{"formula": "bare cubic TaN(100), distorted", "case": "reaction MoCl5 → MoCl4* + Cl*, 1.54 nm² cell", "xc": "r²SCAN+rVV10", "remark": "this method missed its lab check on barriers; a structure isn't fully relaxed; from a constrained structure, not a true saddle; the ideal slab's distortion is peculiar to this cell", "apparent activation energy relative to the separated reactants [eV]": -7.39}
{"formula": "bare TiN(100)", "case": "reaction Mo(MeCp)(CO)2(NO) → O* + C8H7MoNO2* (Mo(MeCp)(CO)2(NO) = dicarbonyl(methylcyclopentadienyl)(nitrosyl)molybdenum) at a full inhibitor layer of aniline (bound by aniline → C6H6N* + ½ H2; 4.5 per nm²), less one molecule per cell,, 1.78 nm² cell, gas at 10 Pa", "xc": "transition-state theory on rev-vdW-DF2//r²SCAN+rVV10", "remark": "not checked against measurements; from a constrained structure, not a true saddle; its electronic state is in doubt; the top may be a constrained point on the way into the layer; with estimated vibrations", "Arrhenius activation energy for reaction from the adsorbed state (250 °C) [eV]": 0.72, "log10 of the forward rate constant from the adsorbed state (s⁻¹) at 250 °C": 5.1}
{"formula": "amorphous Al2O3 with 7.2 OH per nm²", "case": "reaction MoF6 → MoF5* + F* at a full inhibitor layer of butylphosphonic acid (bound by BuPO3H2 + OH* → PC4H10O3* + H2O; 5.4 per nm²), 1.11 nm² cell", "xc": "rev-vdW-DF2//r²SCAN+rVV10", "remark": "not checked against measurements; from a constrained structure, not a true saddle; one patch of a glass that a learned potential made; the reference layer relaxed to a lower form; the slab has a lower form", "shift of the transition-state energy by the inhibitor, inhibited less uninhibited surface, each at its best site [eV]": 6.19}
{"formula": "product state of O-H* + Ru(EtCp)(NC4H4) → O-Ru(EtCp)* + pyrrole on a-TiO2 at 4.1 OH nm⁻²", "case": "reaction Ru(EtCp)* + H2 → RuH(EtCp)* + H* (with that H on an atom that held the fragment), 1.46 nm² cell, gas at 10 Pa", "xc": "transition-state theory on HSE06-D3(BJ)//r²SCAN+rVV10", "remark": "not checked against measurements; one patch of a glass that a learned potential made; the path runs on past a lower product; the product can fall back, so it assumes a further step that takes 1 s; with estimated vibrations", "base-10 logarithm of the per-site net rate in s⁻¹ at 150 °C, assuming no competing reactions": -20.6, "base-10 logarithm of the per-site net rate in s⁻¹ at 250 °C, assuming no competing reactions": -18.6, "base-10 logarithm of the per-site net rate in s⁻¹ at 350 °C, assuming no competing reactions": -17.3, "base-10 logarithm of the per-site net rate in s⁻¹ at 450 °C, assuming no competing reactions": -16.3}
{"formula": "Cu2O(100) with 5.6 bridging OH per nm² (a model of copper's native oxide), carrying the product of O-H* + Ru(EtCp)(dmpd) → O-Ru(EtCp)* + Hdmpd", "case": "reaction Ru(EtCp)* + H2 → RuH* + EtCpH, 1.43 nm² cell", "xc": "optB88-vdW//r²SCAN+rVV10", "remark": "not checked against measurements; a spin crossing wasn't calculated; the precursor's own reaction is doubtful", "transition-state energy relative to the adsorbed state [eV]": 1.13, "apparent activation energy relative to the separated reactants [eV]": 1.03, "greatest barrier out of a local minimum on the reaction path [eV]": 1.06}
{"formula": "amorphous HfO2 with 6.7 OH per nm²", "case": "inhibitor layer of 1-octanethiol (bound by OctSH + OH* → C8H17S* + H2O), 1.19 nm² cell", "xc": "HSE06-D3(BJ)//r²SCAN+rVV10", "remark": "r2SCAN+rVV10 missed its lab check on layers' densities and losses; one patch of a glass that a learned potential made; the full layer is unfavourable at 200 °C and 100 Pa", "θ_sat, until sites run out or further molecules gain over 0.7 eV less than the first [molecules per nm²]": 2.5}
{"formula": "pristine W(110)", "case": "reaction HfCp(OMe)3 → C8H13HfO3* + H* (by C-H scission; HfCp(OMe)3 = (cyclopentadienyl)trimethoxohafnium) at a full inhibitor layer of butanethiol (bound by BuSH → C4H9S* + ½ H2; 6.1 per nm²), less one molecule per cell,, 1.48 nm² cell", "xc": "r²SCAN+rVV10", "remark": "not checked against measurements; the inhibitors move aside, over an unknown barrier; the reference layer relaxed to a lower form", "ΔE, separated reactants → adsorbed products [eV]": 0.30}
{"formula": "pristine Ir(111)", "case": "tricarbonyl(trimethylenemethane)ruthenium adsorbed on a full inhibitor layer of aniline (bound by aniline → aniline*; 1.3 per nm²), less one molecule per cell,, 1.59 nm² cell", "xc": "r²SCAN+rVV10", "minimum interatomic distance between C of the adsorbed molecule and Ir of the substrate surface [angstrom]": 2.00, "minimum interatomic distance between Ru of the adsorbed molecule and Ir of the substrate surface [angstrom]": 2.50, "z(Ru, precursor) − z(top heavy atom, undisturbed layer) [angstrom]": -0.1, "sum of the Bader net atomic charges over the adsorbed molecule [e]": -0.60}
{"formula": "Ru(0001)-(1×1)-H with H in fcc sites", "case": "reaction RuCp2 → C10H9Ru* + H* (by C-H scission; RuCp2 = bis(cyclopentadienyl)ruthenium), 1.01 nm² cell, gas at 10 Pa", "xc": "transition-state theory on r²SCAN+rVV10", "remark": "this method missed its lab check on sticking probabilities; another reaction may be faster; assumes that the H is carried off", "base-10 logarithm of the per-site net rate in s⁻¹ at 150 °C, assuming no competing reactions": -8.4, "base-10 logarithm of the per-site net rate in s⁻¹ at 250 °C, assuming no competing reactions": -6.8, "base-10 logarithm of the per-site net rate in s⁻¹ at 350 °C, assuming no competing reactions": -5.6, "base-10 logarithm of the per-site net rate in s⁻¹ at 450 °C, assuming no competing reactions": -4.7}
{"formula": "wurtzite CoO(0001) with 5.7 bridging OH per nm² (a model of cobalt's native oxide)", "case": "dicarbonyl(cyclopentadienyl)(ethyl)ruthenium adsorbed, 1.40 nm² cell", "xc": "optB88-vdW//r²SCAN+rVV10", "remark": "not checked against measurements; this method nearly closes the oxide's gap", "adsorption energy for molecular (undissociated) adsorption, negative if favourable [eV]": -0.80}
{"formula": "hydroxylated SiO2(101) in the α-cristobalite phase with 4.9 single (Q³) silanol sites per nm²", "case": "reaction O-H* + MoCl5 → O-MoCl4* + HCl at a full inhibitor layer of (dimethylamino)trimethylsilane (bound by SiMe3(NMe2) + H* → SiC3H9* + C2H7N; 2.5 per nm²), 1.63 nm² cell", "xc": "optB88-vdW//r²SCAN+rVV10", "remark": "not checked against measurements", "apparent activation energy relative to the separated reactants [eV]": 1.31, "transition-state energy relative to the adsorbed state [eV]": 1.94, "shift of the transition-state energy by the inhibitor, inhibited less uninhibited surface, each at its best site [eV]": 2.34, "ΔE, separated reactants → adsorbed products [eV]": 0.80, "reaction energy from the separated reactants to the separated products [eV]": 0.42}
{"formula": "β-Si3N4(0001) with surface group densities of 6.0 nm⁻² (OH) and 6.0 nm⁻² (NH)", "case": "reaction N-H* + Ru(C6H6)(chd) → N-Ru(chd)(C6H6·H)* (Ru(C6H6)(chd) = (benzene)(1,3-cyclohexadiene)ruthenium), 1.50 nm² cell, gas at 10 Pa", "xc": "transition-state theory on ωB97M-V//r²SCAN+rVV10", "remark": "r2SCAN+rVV10 missed its lab check on sticking probabilities; a lower path may exist; a structure isn't fully relaxed; other bonds change too; the path runs on past a lower product; the product can fall back, so it assumes a further step that takes 1 s; the saddle may be that of another motion; the slab has a lower form; with estimated vibrations", "base-10 logarithm of the per-site net rate in s⁻¹ at 150 °C, assuming no competing reactions": -44.3, "base-10 logarithm of the per-site net rate in s⁻¹ at 250 °C, assuming no competing reactions": -38.7, "base-10 logarithm of the per-site net rate in s⁻¹ at 350 °C, assuming no competing reactions": -34.9, "base-10 logarithm of the per-site net rate in s⁻¹ at 450 °C, assuming no competing reactions": -32.1}
{"formula": "bare Cu(111)", "case": "reaction C3H7O* → C3H6O + H* at a full inhibitor layer of isopropanol (bound by iPrOH → C3H7O* + ½ H2; 3.4 per nm²), 1.48 nm² cell", "xc": "transition-state theory on optB88-vdW//r²SCAN+rVV10", "remark": "r2SCAN+rVV10 missed its lab check on layers' densities and losses", "base-10 logarithm of the per-site net rate in s⁻¹ at 150 °C, assuming no competing reactions": 1.7, "base-10 logarithm of the per-site net rate in s⁻¹ at 250 °C, assuming no competing reactions": 4.0, "base-10 logarithm of the per-site net rate in s⁻¹ at 350 °C, assuming no competing reactions": 5.6, "base-10 logarithm of the per-site net rate in s⁻¹ at 450 °C, assuming no competing reactions": 6.8}
{"formula": "pristine Co(0001)", "case": "bis(cyclopentadienyl)cobalt adsorbed on a full inhibitor layer of butanethiol (bound by BuSH → C4H9S* + ½ H2; 6.1 per nm²), 1.47 nm² cell", "xc": "r²SCAN+rVV10", "remark": "not checked against measurements", "adsorption energy for molecular (undissociated) adsorption, negative if favourable [eV]": -0.35}
{"formula": "bare TiC(100) slab", "case": "RuO4 adsorbed, 1.21 nm² cell", "xc": "RPBE//r²SCAN+rVV10", "remark": "not checked against measurements; a structure isn't fully relaxed", "adsorption energy for molecular (undissociated) adsorption, negative if favourable [eV]": -2.08}
{"formula": "OH-terminated hexagonal La2O3(0001) at a coverage of 10.0 OH nm⁻²", "case": "reaction O-H* + HfCl4 → O-HfCl3* + HCl, 1.20 nm² cell, gas at 10 Pa", "xc": "transition-state theory on ωB97M-V//r²SCAN+rVV10", "remark": "r2SCAN+rVV10 missed its lab check on sticking probabilities; a higher saddle may lie on the way; includes a rearrangement of the surface; other bonds change too; the saddle may be that of another motion; the slab has a lower form; the surface has many forms, and lower ones may exist", "log10 of the forward rate constant from the adsorbed state (s⁻¹) at 250 °C": 1.8}